Computed values

compound	symmetry	case	method	remark	result
Sr<sub>3</sub>As<sub>14</sub>	P2<sub>1</sub>/c, no. 14	-	r²SCAN+rVV10	-	static k value 16
CaAl2Se4	Cccm	-	G0W0 with the Wannier-Mott model (from r²SCAN)	estimated for the indirect exciton, with the direct one at 4.49 eV, and with the binding by the Wannier-Mott model	calculated optical gap E<sub>opt</sub> from G_0W_0 plus the Bethe-Salpeter equation 4.40 eV
perovskite HgTiO<sub>3</sub>	R-3c, no. 167	-	r²SCAN+rVV10, averaged at 300 K	-	average hole effective mass 2.74 m₀
SrF	P4/nmm, no. 129	-	vdW-DF3-opt2	-	ΔH<sub>f</sub> -3.0 eV/atom
Rb<sub>2</sub>HfGe<sub>3</sub>O<sub>9</sub>	P6<sub>3</sub>/m, no. 176	-	r²SCAN, of the electrons alone, at long wavelengths	-	index of refraction 1.722; linear birefringence 0.055
LaPt<sub>5</sub>	P6/mmm, no. 191	-	r2SCAN	-	plasma energy ħω_p (r2SCAN) 4.99 eV; r2SCAN resistivity of a square wire of width 8 nm at room temperature 19.4 μΩ cm; ρ<sub>ph</sub>(77 K) from Ziman's formula with r2SCAN 4.65 μΩ cm; temperature coefficient of resistivity (TCR) due to electron-phonon scattering at room temperature, calculated with r2SCAN 0.34 % per K; Drude mean free time of electrons at room temperature from the r2SCAN functional 8.8 fs; maximum-to-minimum directional resistivity ratio from the r²SCAN functional 2.14
IrICl2	C2/m	-	r²SCAN+rVV10	-	static k value 6
NaCl-type LaBi	-	-	PBEsol	-	ω<sub>ln</sub> 10.5 meV; product λ⟨ω²⟩ of EPC constant and mean square phonon frequency 12 meV²
Rb<sub>2</sub>Au<sub>3</sub>	Immm, no. 71	-	r²SCAN+rVV10	-	D<sub>calc</sub> 8.95 g/cm3; E<sub>hull</sub> (compound itself excluded from the hull) -31 meV per atom; E<sub>coh</sub> 2.91 eV/atom; density of states at the Fermi level 0.19 per eV per atom
Cs<sub>2</sub>PbGeI<sub>6</sub>	Fm-3m, no. 225	-	r²SCAN+rVV10	-	calculated direct band gap 1.02 eV
TeOBr<sub>2</sub>	C2/m, no. 12	-	r²SCAN+rVV10	-	D<sub>calc</sub> 5.03 g/cm3; E<sub>hull</sub> (compound itself excluded from the hull) 26 meV per atom; E<sub>coh</sub> 2.73 eV/atom
Cs2Sn2O3	C2/c	-	r²SCAN+rVV10	-	total magnetic moment per atom 0.0 μ_B/atom
Sc3Rh4In	Im-3m	-	r2SCAN	-	V/N 16 Å³ per atom
SrCaIBr<sub>3</sub>	P2<sub>1</sub>, no. 4	-	r²SCAN+rVV10, for one domain at 0 K	-	magnitude of d<sub>33</sub> along [001] 0.0 pC/N
LiBiF4	I41/a	-	DD-r²SCANH with spin-orbit coupling	-	smallest vertical gap relative to the band gap E<sub>g</sub>, both from DD-r2SCANH 0.27 eV
Ba<sub>2</sub>CdAs<sub>2</sub>	Cmc2<sub>1</sub>, no. 36	-	HSE06	-	calculated E<sub>gap</sub> 1.0 eV
Ni3RuAl4	Im-3m	temperature: 1200	PET-MAD	-	average coefficient of linear thermal expansion between 300 K and 1200 K from MD simulations using a universal machine-learning potential 13.4 ×10⁻⁶ K⁻¹; largest minus smallest linear CTE along the crystallographic axes (300 to 1200 K, molecular dynamics with a foundation potential) 0.0 ×10⁻⁶ K⁻¹
ZnC<sub>2</sub>H<sub>5</sub>Cl	Pmn2<sub>1</sub>, no. 31	-	HSE06	-	calculated E<sub>gap</sub> 4.8 eV
ZrBr2Cl	Cmcm	-	r²SCAN+rVV10	-	V/N 29 Å³ per atom
MgCoRh<sub>2</sub>	Fm-3m, no. 225	-	r2SCAN	-	total magnetic moment per atom 0.9 μ_B/atom
NaBaSb	P-62m, no. 189	-	r²SCAN+rVV10, averaged at 300 K	-	average hole effective mass 0.36 m₀
MgZrCu2	Fm-3m	-	r2SCAN	-	planar-surface α<sub>s</sub> 44 %; plasmonic quality factor −ε<sub>1</sub>/ε<sub>2</sub> at 633 nm 0.04; spectral reflectance at 633 nm 46 %; T<sub>vis</sub> (10 nm film) 33 %
BaCu<sub>7</sub>Tl<sub>3</sub>P<sub>16</sub>	P-43n, no. 218	-	r2SCAN	-	ΔH<sub>f</sub> -0.2 eV/atom
La<sub>5</sub>Ga<sub>3</sub>	I4/mcm, no. 140	-	r2SCAN	-	largest atomic magnetic moment 0.15 μ_B; spontaneous magnetization 0.08 T; Fermi-level spin polarization magnitude 6 %; ferromagnetic stabilization energy relative to the lowest competing magnetic order 19 meV per magnetic atom
Na<sub>3</sub>VO<sub>4</sub>	Pmn2<sub>1</sub>, no. 31	temperature: 300	r2SCAN	-	lattice thermal conductivity along the most conductive direction at room temperature (BTE, r2SCAN) 4.05 W/(m·K); 300 K lattice thermal conductivity (LTC) in the lowest-κ direction from r2SCAN Boltzmann transport calculations 2.95 W/(m·K); lattice thermal conductivity anisotropy ratio κ<sub>max</sub>/κ<sub>min</sub> at room temperature (BTE, r2SCAN) 1.37; direction-averaged phonon thermal conductivity of the isotopically pure crystal at room temperature from the Boltzmann transport equation with r2SCAN 3.58 W/(m·K); ⟨Γ/ω⟩ (phonon BTE, r2SCAN, 300 K) 3.5 %; fractional contribution of intermode tunnelling to κ<sub>ph</sub> at room temperature from the phonon Boltzmann equation in r2SCAN 13 %
ThBeGe	P6<sub>3</sub>/mmc, no. 194	-	PBEsol	-	electrical resistivity of a square nanowire 8 nm wide at room temperature (with SOC) 44.0 μΩ cm
Ce<sub>2</sub>N<sub>2</sub>Te	I4/mmm, no. 139	temperature: 300	r2SCAN	-	4ph scattering rate Γ<sub>4ph</sub> normalised by the total rate for heat-carrying modes at room temperature (BTE with r2SCAN force constants) 13 %; r2SCAN BTE mean free path Λ<sub>50</sub> at 50% thermal conductivity accumulation at room temperature 16.9 nm
LiCrTeSe	R3m, no. 160	-	r²SCAN+rVV10	-	largest atomic magnetic moment 3.05 μ_B; spontaneous magnetization 0.00 T; ferromagnetic stabilization energy relative to the lowest competing magnetic order -2 meV per magnetic atom
TlSeCN	P4/nmm	-	r²SCAN+rVV10	without LO-TO splitting	maximum zone-center phonon frequency (no LO-TO splitting) 2054 1/cm
K<sub>2</sub>Na<sub>2</sub>BaSb<sub>2</sub>	R-3m, no. 166	-	r2SCAN	-	V/N 36 Å³ per atom
PaPt<sub>2</sub>	I4/mmm, no. 139	-	r2SCAN	-	D<sub>calc</sub> 17.43 g/cm3; E<sub>hull</sub> (compound itself excluded from the hull) -71 meV per atom; E<sub>coh</sub> 7.07 eV/atom; density of states at the Fermi level 0.69 per eV per atom
CaPt3As	P4/nmm	-	anisotropic Eliashberg theory in r²SCAN	-	T<sub>c</sub> (anisotropic Eliashberg, r2SCAN) 5.6 K